DFT results

Within the learned potential PET-MAD (on structures that it relaxed and DFT didn't), PtBa4O6 (No. 167) (ion: Ag, by: interstitial) is found to have a MLIP-predicted Em(Ag_i) of 0.28 eV.